First-principles data

crystal	space group	system	functional	ionization energy [eV]
RbLi2SbBr6	R-3	(11-20) surface, 10.3 Å film	HSE06 hybrid DFT	7.03
O8Sr2Zr3	C2/m	(110) surface plane, 11.2 Å thick film	GGA-PBEsol	5.63